Calculated properties

V2Co (I4/mcm) by HSE06 → bulk modulus K 237 GPa
strontium cadmium oxide (SrCdO₂) (R-3m, rhombohedral) by GGA-PBEsol → bulk modulus K 114 GPa
Ga₄Al₂As₃Sb₃ (P3m1, trigonal) by GGA-PBEsol → bulk modulus K 60 GPa
Ti₂MoAl₅ intermetallic (Pmm2, orthorhombic) by GGA-PBEsol → bulk modulus K 129 GPa
BeHgS2 (Pmc21) by PET-OMAD-S (machine-learned potential) → bulk modulus K 73 GPa
BiNbO4 (C2/c) by GGA-PBEsol → bulk modulus K 145 GPa
copper antimonide (Cu₅Sb) (C2/m, monoclinic) by PET-MAD-S 1.6 (machine-learned potential) → bulk modulus K 113 GPa
magnesium copper arsenide (Mg₂Cu₃As) (R-3m, rhombohedral) by GGA-PBEsol → bulk modulus K 97 GPa
cobalt tungsten fluoride (CoWF₆) (R-3, rhombohedral) by GGA-PBEsol → bulk modulus K 17 GPa
Zr₂AgAl intermetallic (P4/mmm, tetragonal) by HSE06 → bulk modulus K 109 GPa
MgLu₂Zn intermetallic (P4/mmm, tetragonal) by HSE06 → bulk modulus K 52 GPa
ZrHfN₂O (I4mm, tetragonal) by GGA-PBEsol → bulk modulus K 163 GPa
RuGa2Al6 (P-62m) by GGA-PBEsol → bulk modulus K 98 GPa
CaSr₃S₃O (Amm2, orthorhombic) by GGA-PBEsol → bulk modulus K 39 GPa
HgCd₄Se₂Te₃ (Imm2, orthorhombic) by Stillinger-Weber (force field) → bulk modulus K 46 GPa
IrGa₂ intermetallic (Immm, orthorhombic) by HSE06 → bulk modulus K 193 GPa